| Crystal | Symmetry | Case | Method | Remark | Result |
|---|---|---|---|---|---|
| an isolated pair of neutral K and Sr atoms | - | lowest electronic state found, relative to the separate atoms | scalar-relativistic Hartree-Fock | not checked against measurements | pair potential V(r) at r = 2 Å 7.844 eV; pair potential V(r) at r = 2.2 Å 5.038 eV; pair potential V(r) at r = 2.4 Å 3.378 eV; pair potential V(r) at r = 2.6 Å 2.390 eV; pair potential V(r) at r = 2.8 Å 1.749 eV; pair potential V(r) at r = 3 Å 1.305 eV |
| Si2ON2 | Cmc21 | Fe on Si's site | HSE | less sure for a partly filled d or f shell; the host's gap may be too narrow; this method missed its lab check | (0/+) level relative to the valence band maximum 0.20 eV; (0/+) level's depth below the conduction band minimum 6.39 eV; (−/0) level relative to the valence band maximum 1.12 eV; (−/0) level's depth below the conduction band minimum 5.48 eV; (2−/−) level relative to the valence band maximum 4.65 eV; (2−/−) level's depth below the conduction band minimum 1.95 eV |
| Pca21-phase ZrO2 doped with 3.12% La and 3.12% Al (cation-site basis) and containing 1.56% compensating O vacancies (O-site basis) | - | mechanically free, single SQS configuration Zr30LaAlO63, uniform polarization flip, spacer layers turn polar and polar layers turn into spacers | r2SCAN+rVV10 | not checked against measurements | reaction energy of polarization switching, E_final − E_initial, without dopant rearrangement 17.3 meV per formula unit; c-axis spontaneous polarization, half the polarization change on switching 47.5 μC/cm² |
| SiO2 (amorphous, surface OH: 4.1 nm⁻²) | - | band of the Si-H stretch of SiH bonded to two Cl and O (one mode per cell) at the reacting site after the step O-H* + SiHCl3 → O-SiHCl2* + HCl, computational cell 1.5 nm² in area | r2SCAN+rVV10 | not checked against measurements; one small patch, and a learned potential made the glass; the product may have lower forms | out-of-plane IR intensity per cell 12 km/mol |
| titanium adatom on platinum (111) | - | - | transition-state theory on PBEsol with r2SCAN+rVV10's prefactor | the same calculation in r2SCAN+rVV10 missed its lab check on barriers | hopping rate per path in the easiest direction at 25 °C 1.5e+08 s⁻¹; hopping rate per path in the easiest direction at 100 °C 1.2e+09 s⁻¹; hopping rate per path in the easiest direction at 250 °C 1.2e+10 s⁻¹; hopping rate per path in the easiest direction at 400 °C 4.4e+10 s⁻¹ |
| (0001) face of beta-Si3N4 bearing 6.0 NH2 and 6.0 NH species per square nanometre | - | surface N atom (bonded to 2 H and Si, and to Ga of the adsorbate; donating 2 H bonds to N; 0.1 Å below the adsorbate-free surface's top heavy atom) beside intact adsorbed GaCl3, surface concentration Γ = 0.67 nm⁻² | PBEsol ΔSCF on r2SCAN+rVV10 geometries | its lab check passed, but had no case like this | N 1s binding energy (referenced to the vacuum level of the adsorbate-free surface, calibrated to one measured line) 403.01 eV; N 1s binding energy shift relative to the substrate peak 2.46 eV |
| bare Co(0001) | - | N atom (bonded to 3 Co of the surface) of reacted NF3 (split into N (on Co) and 3 × F (on Co)), coverage 1.19 per nm² | PBEsol ΔSCF on r2SCAN+rVV10 geometries | not checked against measurements; other products may be lower | N 1s chemical shift from nitrogen bonded to 3 F in the free NF3 molecule, vacuum-referenced by adding the adsorbate-free surface's work function -12.24 eV |
| gaseous TiCp(OH)3 | - | name: (cyclopentadienyl)trihydroxotitanium | ωB97X-D3(BJ) | - | charge on the Ti atom from Hirshfeld population analysis (HPA) 0.53 e; total Hirshfeld charge of the cyclopentadienyl group 0.05 e; q_min (Hirshfeld, one OH ligand) -0.21 e; highest net Hirshfeld charge of any hydroxido ligand -0.19 e |
| Si on Ru's site in a stack of amorphous HfO2 between Ru(0001) electrodes | - | outermost electrode layer at interface 1, site coordinated by 1 Hf + 9 Ru, 10.5×10¹³ cm⁻² | r²SCAN | one site in one model | d(Si–Ru), shortest bond of the Si atom 2.45 Å; net Bader charge of the Si atom 0.04 e |
| the reaction CH3* → CH2* + H* on Mo(111) | - | - | harmonic transition-state theory on r2SCAN+rVV10//rev-vdW-DF2 | the same calculation in rev-vdW-DF2 missed its lab check on barriers | log10(kf/s⁻¹) at 200 °C 6.0; log10(kf/s⁻¹) at 300 °C 7.2; log10(kf/s⁻¹) at 400 °C 8.1; log10(k_rev/s⁻¹) at 300 °C, per site at unit coverages 5.3 |
| Al(CH3)3Cl* + RhCl2* → Al(CH3)2Cl* + Rh(CH3)Cl2* on Rh(111) | - | - | harmonic transition-state theory on rev-vdW-DF2 | this method missed its lab check on barriers; a pose with a barely broken bond is lower; only an estimate, as no saddle converged; further bonds break past the saddle | log10 of the forward rate constant in site⁻¹ s⁻¹ at 200 °C and unit coverages 10.2; log10 of the forward rate constant in site⁻¹ s⁻¹ at 300 °C and unit coverages 10.5; log10 of the forward rate constant in site⁻¹ s⁻¹ at 400 °C and unit coverages 10.7 |
| TiSi2 | Cmcm | C on Si's site, the 4c Si site whose nearest neighbor is Si at 2.38 Å | LAK + defect scattering theory | not checked against measurements | direction-averaged residual resistivity per atomic percent in the dilute limit 5.75 μΩ cm per at.% |
| unsupported c-HfO2(111) film (P-43m, 5 cation layers) | - | in-plane lattice relaxed, with areas as cut, bare, held to its symmetry | r2SCAN+rVV10 | not checked against measurements; keeps its phase only while its symmetry is held | effective co-ordination number of cation layer 1, counting inwards from the face whose vacuum level is higher 6.7; effective co-ordination number of cation layer 2, counting inwards from the face whose vacuum level is higher 7.4; effective co-ordination number of cation layer 3, counting inwards from the face whose vacuum level is higher 7.2; effective co-ordination number of cation layer 4, counting inwards from the face whose vacuum level is higher 7.2; effective co-ordination number of cation layer 5, counting inwards from the face whose vacuum level is higher 6.7 |
| gaseous InMe2(Me-amd) | - | name: (N,N'-dimethylacetamidinato)dimethylindium | ωB97M-V without VV10//ωB97X-D3(BJ) | - | electric dipole moment 2.25 D |
| gas-phase dissociative ionization e⁻ + BMe → B⁺ + CH3 + 2 e⁻ | - | - | CCSD(T)//ωB97X-D3(BJ) | not checked against measurements | Eth (thermochemical, 0 K) 12.12 eV |
| AlN (wurtzite), In content 8.33% and Lu content 8.33% of cation sites | - | stress-free, Al40In4Lu4N48 SQS supercell, one configuration, monodomain | GGA-PBEsol | the same calculation in r2SCAN+rVV10 missed its lab check | piezoelectric charge constant d33 7.6 pm/V; piezoelectric charge constant d31 -3.2 pm/V; piezoelectric charge constant d15 -3.8 pm/V; d33,f with in-plane substrate clamping, along c 5.28 pm/V |